Calculated properties

rhombohedral BaLa2Co (R3m), Au incorporated on the Co sublattice (Au_Co), 1 in every 7 substituted
functional: HISS
mean density of states in a window of roughly ±0.4 eV centred on E_F: 0.909 states/eV per atom

tetragonal TiNbRh6In4 (I4/mmm)
functional: PBEsol
mean density of states in a window of roughly ±0.4 eV centred on E_F: 0.740 states/eV per atom
G_VRH: 34.11 GPa
VRH Young's modulus: 95.76 GPa
highest phonon frequency at q = 0 for the cell used in the calculation: 261.8 cm⁻¹
mixing enthalpy with respect to P4/mmm TiRh3In2 and P4/mmm NbRh3In2: 23.85 meV/atom
Poisson's ratio (Voigt–Reuss–Hill average): 0.404

Ca5In (P4/mmm), neutral Ca vacancy (site 2 of 3), 24-atom cell
functional: HISS
mean density of states in a window of roughly ±0.4 eV centred on E_F: 0.691 states/eV per atom

trigonal ScZrN (P3m1)
functional: LDA
mean density of states in a window of roughly ±0.4 eV centred on E_F: 0.790 states/eV per atom

Ba2Pd3AuSn4 (P-4m2), neutral Sn vacancy (site 1 of 3), 30-atom cell
functional: HSE06
mean density of states in a window of roughly ±0.4 eV centred on E_F: 0.472 states/eV per atom

orthorhombic CaAuIn (Pnma), Pb incorporated on the In sublattice (Pb_In), 12.5% Pb doping
functional: PBEsol
mean density of states in a window of roughly ±0.4 eV centred on E_F: 0.463 states/eV per atom

orthorhombic Ag5CuSn2 (Fmm2)
functional: HSE06
mean density of states in a window of roughly ±0.4 eV centred on E_F: 0.239 states/eV per atom

tetragonal La2ScTe2S2 (I4/mmm), neutral Te on the S site (Te_S), 35-atom host supercell
functional: r²SCAN
mean density of states in a window of roughly ±0.4 eV centred on E_F: 0.685 states/eV per atom

tetragonal Zr5Ti2N7 (I4/mmm)
functional: LDA
mean density of states in a window of roughly ±0.4 eV centred on E_F: 0.393 states/eV per atom

hexagonal Pd6AuSn (P-6m2)
functional: MS2
mean density of states in a window of roughly ±0.4 eV centred on E_F: 0.944 states/eV per atom

Mg9InSn2 (P4/mmm)
functional: r2SCAN+SOC
remark: doubtful
mean density of states in a window of roughly ±0.4 eV centred on E_F: 0.328 states/eV per atom

Cu2NiAl3 (P4/mmm)
functional: r²SCAN
mean density of states in a window of roughly ±0.4 eV centred on E_F: 0.202 states/eV per atom

tetragonal BaCuGe3 (I4mm)
functional: MS-B86bl
mean density of states in a window of roughly ±0.4 eV centred on E_F: 0.275 states/eV per atom

Sc2RuNi (Fm-3m)
functional: r²SCAN
mean density of states in a window of roughly ±0.4 eV centred on E_F: 0.418 states/eV per atom

SrSi2 (R-3m), neutral H interstitial, 24-atom cell
functional: PBEsol
mean density of states in a window of roughly ±0.4 eV centred on E_F: 0.229 states/eV per atom

tetragonal Pt2CuAl (P4/mmm), Hg incorporated on the Al sublattice (Hg_Al), 1 in every 8 substituted
functional: r2SCAN+rVV10
mean density of states in a window of roughly ±0.4 eV centred on E_F: 0.225 states/eV per atom

trigonal Ru5Ni3 (P3m1), Cu incorporated on the Ru sublattice (Cu_Ru) (site 2 of 5), 5% Cu doping
functional: AM05
mean density of states in a window of roughly ±0.4 eV centred on E_F: 1.282 states/eV per atom
spin polarization near the Fermi level: -2.91 %
maximum site-projected spin moment: 0.098 μB

cubic perovskite BaNbO3, Sb incorporated on the Nb sublattice (Sb_Nb), 1 in every 8 substituted
functional: v2-sregTM
remark: doubtful: the k-mesh, or the interpolation on it, may be too coarse
mean density of states in a window of roughly ±0.4 eV centred on E_F: 0.318 states/eV per atom

monoclinic Zr2TiMoC4 (C2/m)
functional: HSE06
mean density of states in a window of roughly ±0.4 eV centred on E_F: 0.269 states/eV per atom

tetragonal CaCo2SiP (I4mm), Fe incorporated on the Co sublattice (Fe_Co), 1 in every 10 substituted
functional: r2SCAN+rVV10
mean density of states in a window of roughly ±0.4 eV centred on E_F: 0.502 states/eV per atom

monoclinic Ti4Nb3VN8 (Cm), Mo incorporated on the Ti sublattice (Mo_Ti) (site 3 of 4), 1 in every 12 substituted
functional: HSE06
remark: doubtful: the cell isn't fully relaxed
mean density of states in a window of roughly ±0.4 eV centred on E_F: 0.274 states/eV per atom

Yb5Si3 (P63/mcm)
functional: PBEsol
mean density of states in a window of roughly ±0.4 eV centred on E_F: 7.150 states/eV per atom
G_VRH: 30.99 GPa
VRH Young's modulus: 77.49 GPa
single-crystal elastic constant C11: 112.1 GPa
single-crystal elastic constant C12: 36.63 GPa
single-crystal elastic constant C13: 23.58 GPa

Y2Pd5Si2 (P4/mmm), Bi substituting for Si, 1 in 8
functional: HSE12s
mean density of states in a window of roughly ±0.4 eV centred on E_F: 0.265 states/eV per atom

tetragonal Au2PdSn (I-4m2)
functional: PBEsol
mean density of states in a window of roughly ±0.4 eV centred on E_F: 0.449 states/eV per atom

hexagonal Y5Sn3 (P63/mcm), Lu incorporated on the Y sublattice (Lu_Y) (15-fold site), 1 in every 20 substituted
functional: rev-vdW-DF2
mean density of states in a window of roughly ±0.4 eV centred on E_F: 0.681 states/eV per atom

VCo3Ni3 (P63/m)
functional: PBEsol
mean density of states in a window of roughly ±0.4 eV centred on E_F: 1.010 states/eV per atom
spin polarization near the Fermi level: -32.39 %
G_VRH: 110.5 GPa
VRH Young's modulus: 287.0 GPa
single-crystal elastic constant C11: 391.3 GPa
single-crystal elastic constant C12: 178.3 GPa

tetragonal Hf2ZrNi (P4/mmm), Ti incorporated on the Hf sublattice (Ti_Hf), 1 in every 16 substituted
functional: HISS
mean density of states in a window of roughly ±0.4 eV centred on E_F: 0.788 states/eV per atom

orthorhombic Hf3MnN (Cmcm), neutral Mn vacancy (V_Mn), 30-atom host supercell
functional: optPBE-vdW
mean density of states in a window of roughly ±0.4 eV centred on E_F: 0.833 states/eV per atom

rhombohedral Nb2V3Al (R-3m), Hf incorporated on the vanadium sublattice (Hf_V), 1 in every 12 substituted
functional: r2SCAN+SOC
mean density of states in a window of roughly ±0.4 eV centred on E_F: 0.988 states/eV per atom

trigonal IrGe4 (P3121), Y incorporated on the Ir sublattice (Y_Ir), 1 in every 6 substituted
functional: r²SCAN
mean density of states in a window of roughly ±0.4 eV centred on E_F: 0.281 states/eV per atom

monoclinic ordered InSbTe2.5S0.5 (Cm)
functional: r2SCAN+D3(BJ)-ATM
mean density of states in a window of roughly ±0.4 eV centred on E_F: 0.133 states/eV per atom
mixing enthalpy with respect to P3m1 InSbS3 and P3m1 InSbTe3: 7.199 meV/atom

trigonal LiNi2Cu9 (P-3m1)
functional: r²SCAN
mean density of states in a window of roughly ±0.4 eV centred on E_F: 0.412 states/eV per atom
G_VRH: 52.66 GPa
VRH Young's modulus: 141.7 GPa
mixing enthalpy with respect to Pm-3m LiCu3 and Pm-3m NiCu3: -18.79 meV/atom
Poisson's ratio (Voigt–Reuss–Hill average): 0.346
longitudinal acoustic velocity (polycrystalline average): 5.105 km s⁻¹